DFT results

Task: estimate the r²SCAN result for Rh3RuLa2Si4 [P-4m2].
Answer: plasma frequency ωp 3.56 eV, rms electron group velocity at EF 4.73 ×10⁵ m/s, bulk resistivity × electron mean free path 19.1 ×10⁻¹⁶ Ω m², plasma frequency along the direction where it is lowest 3.09 eV, plasma frequency along the direction where it is highest 4.35 eV and resistivity × MFP along the best axis 14.4 ×10⁻¹⁶ Ω m²

Q: What does r²SCAN give for InZr2HfB [P4/mmm]?
A: The plasma frequency ωp is 3.50 eV, the rms electron group velocity at EF is 4.24 ×10⁵ m/s, the bulk resistivity × electron mean free path is 17.3 ×10⁻¹⁶ Ω m², the plasma frequency along the direction where it is lowest is 3.46 eV, the plasma frequency along the direction where it is highest is 3.57 eV and the resistivity × MFP along the best axis is 15.7 ×10⁻¹⁶ Ω m².

Task: estimate the r²SCAN result for Sn4AlZn3Ba2 [P-4m2].
Answer: plasma frequency ωp 4.27 eV, rms electron group velocity at EF 9.07 ×10⁵ m/s, bulk resistivity × electron mean free path 28.8 ×10⁻¹⁶ Ω m², plasma frequency along the direction where it is lowest 0.83 eV, plasma frequency along the direction where it is highest 5.19 eV and resistivity × MFP along the best axis 19.6 ×10⁻¹⁶ Ω m²

Q: What does r²SCAN give for Zn2AuPd8 [C2/m]?
A: The plasma frequency ωp is 4.08 eV, the rms electron group velocity at EF is 3.69 ×10⁵ m/s, the bulk resistivity × electron mean free path is 13.5 ×10⁻¹⁶ Ω m², the plasma frequency along the direction where it is lowest is 3.79 eV, the plasma frequency along the direction where it is highest is 4.38 eV and the resistivity × MFP along the best axis is 12.1 ×10⁻¹⁶ Ω m².

Task: estimate the r²SCAN result for Mg9Ni4In11 [Cmmm].
Answer: plasma frequency ωp 4.40 eV, rms electron group velocity at EF 6.35 ×10⁵ m/s, bulk resistivity × electron mean free path 17.6 ×10⁻¹⁶ Ω m², plasma frequency along the direction where it is lowest 3.97 eV, plasma frequency along the direction where it is highest 4.98 eV and resistivity × MFP along the best axis 14.8 ×10⁻¹⁶ Ω m²

Q: What does r²SCAN give for SrCa3Al8 [R3m]?
A: The plasma frequency ωp is 5.64 eV, the rms electron group velocity at EF is 7.98 ×10⁵ m/s, the bulk resistivity × electron mean free path is 12.6 ×10⁻¹⁶ Ω m², the plasma frequency along the direction where it is lowest is 5.44 eV, the plasma frequency along the direction where it is highest is 5.73 eV and the resistivity × MFP along the best axis is 12.2 ×10⁻¹⁶ Ω m².

Task: estimate the r²SCAN result for Ga2Ag9Mg [P4/mmm].
Answer: plasma frequency ωp 6.98 eV, rms electron group velocity at EF 10.5 ×10⁵ m/s, bulk resistivity × electron mean free path 11.2 ×10⁻¹⁶ Ω m², plasma frequency along the direction where it is lowest 6.29 eV, plasma frequency along the direction where it is highest 7.30 eV and resistivity × MFP along the best axis 10.3 ×10⁻¹⁶ Ω m²

Q: What does r²SCAN give for Au4CuMg5 [P4/mmm]?
A: The plasma frequency ωp is 8.11 eV, the rms electron group velocity at EF is 12.7 ×10⁵ m/s, the bulk resistivity × electron mean free path is 9.77 ×10⁻¹⁶ Ω m², the plasma frequency along the direction where it is lowest is 8.00 eV, the plasma frequency along the direction where it is highest is 8.17 eV and the resistivity × MFP along the best axis is 9.47 ×10⁻¹⁶ Ω m².

Task: estimate the r²SCAN result for Rh2Sc3Y [Pmc21].
Answer: plasma frequency ωp 1.96 eV, rms electron group velocity at EF 1.84 ×10⁵ m/s, bulk resistivity × electron mean free path 25.5 ×10⁻¹⁶ Ω m², plasma frequency along the direction where it is lowest 1.75 eV, plasma frequency along the direction where it is highest 2.15 eV and resistivity × MFP along the best axis 21.6 ×10⁻¹⁶ Ω m²

Task: estimate the r²SCAN result for La2ZnAl [Fm-3m].
Answer: plasma frequency ωp 3.05 eV, rms electron group velocity at EF 3.17 ×10⁵ m/s and bulk resistivity × electron mean free path 20.5 ×10⁻¹⁶ Ω m²

Q: What does r²SCAN give for Zn4Ca2Sr [Immm]?
A: The plasma frequency ωp is 4.65 eV, the rms electron group velocity at EF is 4.98 ×10⁵ m/s, the bulk resistivity × electron mean free path is 12.8 ×10⁻¹⁶ Ω m², the plasma frequency along the direction where it is lowest is 4.24 eV, the plasma frequency along the direction where it is highest is 5.19 eV and the resistivity × MFP along the best axis is 10.3 ×10⁻¹⁶ Ω m².

Q: What does r²SCAN give for Hf4GaC2Te [P-6m2]?
A: The plasma frequency ωp is 3.40 eV, the rms electron group velocity at EF is 6.23 ×10⁵ m/s, the bulk resistivity × electron mean free path is 27.5 ×10⁻¹⁶ Ω m², the plasma frequency along the direction where it is lowest is 1.86 eV, the plasma frequency along the direction where it is highest is 3.95 eV and the resistivity × MFP along the best axis is 21.0 ×10⁻¹⁶ Ω m².

Task: estimate the r²SCAN+rVV10 result for AgTe2 [P63/mmc].
Answer: plasma frequency ωp 3.90 eV, rms electron group velocity at EF 6.19 ×10⁵ m/s, bulk resistivity × electron mean free path 20.6 ×10⁻¹⁶ Ω m², plasma frequency along the direction where it is lowest 3.76 eV, plasma frequency along the direction where it is highest 4.17 eV and resistivity × MFP along the best axis 18.2 ×10⁻¹⁶ Ω m²

Task: estimate the r²SCAN result for Al12ZnMg3 [P4/mmm].
Answer: plasma frequency ωp 8.77 eV, rms electron group velocity at EF 11.9 ×10⁵ m/s, bulk resistivity × electron mean free path 8.02 ×10⁻¹⁶ Ω m², plasma frequency along the direction where it is lowest 8.13 eV, plasma frequency along the direction where it is highest 9.08 eV and resistivity × MFP along the best axis 7.53 ×10⁻¹⁶ Ω m²

Q: What does r²SCAN+rVV10 give for Li2Cu2NpTe4 [C2/m]?
A: The plasma frequency ωp is 2.18 eV, the rms electron group velocity at EF is 3.98 ×10⁵ m/s, the bulk resistivity × electron mean free path is 43.5 ×10⁻¹⁶ Ω m², the plasma frequency along the direction where it is lowest is 1.04 eV, the plasma frequency along the direction where it is highest is 3.20 eV and the resistivity × MFP along the best axis is 22.5 ×10⁻¹⁶ Ω m².

Q: What does r²SCAN give for Ag2Mg4La [P42/mnm]?
A: The plasma frequency ωp is 3.71 eV, the rms electron group velocity at EF is 5.23 ×10⁵ m/s, the bulk resistivity × electron mean free path is 21.1 ×10⁻¹⁶ Ω m², the plasma frequency along the direction where it is lowest is 3.37 eV, the plasma frequency along the direction where it is highest is 4.30 eV and the resistivity × MFP along the best axis is 16.0 ×10⁻¹⁶ Ω m².

Q: What does r²SCAN give for Ti2TaAuC [P4/mmm]?
A: The plasma frequency ωp is 2.90 eV, the rms electron group velocity at EF is 2.41 ×10⁵ m/s, the bulk resistivity × electron mean free path is 16.6 ×10⁻¹⁶ Ω m², the plasma frequency along the direction where it is lowest is 2.62 eV, the plasma frequency along the direction where it is highest is 3.39 eV and the resistivity × MFP along the best axis is 12.9 ×10⁻¹⁶ Ω m².

Task: estimate the r²SCAN result for Rh3RuHf4 [P4/mmm].
Answer: plasma frequency ωp 5.75 eV, rms electron group velocity at EF 5.26 ×10⁵ m/s, bulk resistivity × electron mean free path 8.27 ×10⁻¹⁶ Ω m², plasma frequency along the direction where it is lowest 5.59 eV, plasma frequency along the direction where it is highest 5.83 eV and resistivity × MFP along the best axis 8.19 ×10⁻¹⁶ Ω m²

Task: estimate the r²SCAN result for Y3Fe2Ru4 [P-1].
Answer: plasma frequency ωp 2.92 eV, rms electron group velocity at EF 2.65 ×10⁵ m/s, bulk resistivity × electron mean free path 16.8 ×10⁻¹⁶ Ω m², plasma frequency along the direction where it is lowest 2.33 eV, plasma frequency along the direction where it is highest 3.55 eV and resistivity × MFP along the best axis 11.6 ×10⁻¹⁶ Ω m²

Q: What does r²SCAN give for Sn3Pd2Y3 [Cmcm]?
A: The plasma frequency ωp is 2.56 eV, the rms electron group velocity at EF is 4.38 ×10⁵ m/s, the bulk resistivity × electron mean free path is 36.0 ×10⁻¹⁶ Ω m², the plasma frequency along the direction where it is lowest is 1.91 eV, the plasma frequency along the direction where it is highest is 3.10 eV and the resistivity × MFP along the best axis is 27.2 ×10⁻¹⁶ Ω m².

Task: estimate the r²SCAN result for ZnNb2Ti [P4mm].
Answer: plasma frequency ωp 3.86 eV, rms electron group velocity at EF 3.54 ×10⁵ m/s, bulk resistivity × electron mean free path 12.7 ×10⁻¹⁶ Ω m², plasma frequency along the direction where it is lowest 3.05 eV, plasma frequency along the direction where it is highest 4.21 eV and resistivity × MFP along the best axis 10.4 ×10⁻¹⁶ Ω m²

Task: estimate the r²SCAN result for ZnGa3Al [P-1].
Answer: plasma frequency ωp 9.02 eV, rms electron group velocity at EF 13.2 ×10⁵ m/s, bulk resistivity × electron mean free path 8.34 ×10⁻¹⁶ Ω m², plasma frequency along the direction where it is lowest 7.73 eV, plasma frequency along the direction where it is highest 10.07 eV and resistivity × MFP along the best axis 6.89 ×10⁻¹⁶ Ω m²

Task: estimate the r²SCAN+rVV10 result for CoTeSe [P3m1].
Answer: plasma frequency ωp 4.45 eV, rms electron group velocity at EF 5.66 ×10⁵ m/s, bulk resistivity × electron mean free path 14.4 ×10⁻¹⁶ Ω m², plasma frequency along the direction where it is lowest 3.18 eV, plasma frequency along the direction where it is highest 4.97 eV and resistivity × MFP along the best axis 11.5 ×10⁻¹⁶ Ω m²

Q: What does r²SCAN+rVV10 give for Y8Ge3AsTe4 [R-3m]?
A: The plasma frequency ωp is 2.72 eV, the rms electron group velocity at EF is 6.80 ×10⁵ m/s, the bulk resistivity × electron mean free path is 45.6 ×10⁻¹⁶ Ω m², the plasma frequency along the direction where it is lowest is 2.52 eV, the plasma frequency along the direction where it is highest is 2.81 eV and the resistivity × MFP along the best axis is 43.4 ×10⁻¹⁶ Ω m².

Task: estimate the r²SCAN result for Au6NiBa2Ge [R-3m].
Answer: plasma frequency ωp 3.96 eV, rms electron group velocity at EF 6.08 ×10⁵ m/s, bulk resistivity × electron mean free path 20.3 ×10⁻¹⁶ Ω m², plasma frequency along the direction where it is lowest 3.57 eV, plasma frequency along the direction where it is highest 4.13 eV and resistivity × MFP along the best axis 19.0 ×10⁻¹⁶ Ω m²

Task: estimate the r²SCAN result for Ta3GeB [Cmcm].
Answer: plasma frequency ωp 2.93 eV, rms electron group velocity at EF 4.47 ×10⁵ m/s, bulk resistivity × electron mean free path 27.0 ×10⁻¹⁶ Ω m², plasma frequency along the direction where it is lowest 2.78 eV, plasma frequency along the direction where it is highest 3.07 eV and resistivity × MFP along the best axis 24.9 ×10⁻¹⁶ Ω m²

Q: What does r²SCAN give for V3SiB4 [Pmmm]?
A: The plasma frequency ωp is 3.28 eV, the rms electron group velocity at EF is 2.96 ×10⁵ m/s, the bulk resistivity × electron mean free path is 14.9 ×10⁻¹⁶ Ω m², the plasma frequency along the direction where it is lowest is 2.43 eV, the plasma frequency along the direction where it is highest is 4.04 eV and the resistivity × MFP along the best axis is 10.2 ×10⁻¹⁶ Ω m².

Q: What does r²SCAN+U give for RuNiCa2O6 [C2/m]?
A: The plasma frequency ωp is 1.24 eV, the rms electron group velocity at EF is 1.11 ×10⁵ m/s, the bulk resistivity × electron mean free path is 39.7 ×10⁻¹⁶ Ω m², the plasma frequency along the direction where it is lowest is 1.11 eV, the plasma frequency along the direction where it is highest is 1.32 eV and the resistivity × MFP along the best axis is 35.7 ×10⁻¹⁶ Ω m².

Task: estimate the r²SCAN result for Zn2HfSi [P4/mmm].
Answer: plasma frequency ωp 6.23 eV, rms electron group velocity at EF 8.98 ×10⁵ m/s, bulk resistivity × electron mean free path 12.5 ×10⁻¹⁶ Ω m², plasma frequency along the direction where it is lowest 5.56 eV, plasma frequency along the direction where it is highest 6.54 eV and resistivity × MFP along the best axis 11.4 ×10⁻¹⁶ Ω m²

Q: What does r²SCAN give for Sn3Hf5S [P63/mcm]?
A: The plasma frequency ωp is 2.62 eV, the rms electron group velocity at EF is 3.77 ×10⁵ m/s, the bulk resistivity × electron mean free path is 30.0 ×10⁻¹⁶ Ω m², the plasma frequency along the direction where it is lowest is 2.12 eV, the plasma frequency along the direction where it is highest is 3.41 eV and the resistivity × MFP along the best axis is 18.3 ×10⁻¹⁶ Ω m².

Q: What does r²SCAN give for Rh3BiTe5 [P2/m]?
A: The plasma frequency ωp is 2.92 eV, the rms electron group velocity at EF is 3.82 ×10⁵ m/s, the bulk resistivity × electron mean free path is 23.7 ×10⁻¹⁶ Ω m², the plasma frequency along the direction where it is lowest is 2.36 eV, the plasma frequency along the direction where it is highest is 3.38 eV and the resistivity × MFP along the best axis is 18.7 ×10⁻¹⁶ Ω m².

Q: What does r²SCAN give for Mo2Ga3Al4 [C2/m]?
A: The plasma frequency ωp is 2.99 eV, the rms electron group velocity at EF is 4.15 ×10⁵ m/s, the bulk resistivity × electron mean free path is 24.3 ×10⁻¹⁶ Ω m², the plasma frequency along the direction where it is lowest is 2.83 eV, the plasma frequency along the direction where it is highest is 3.08 eV and the resistivity × MFP along the best axis is 23.3 ×10⁻¹⁶ Ω m².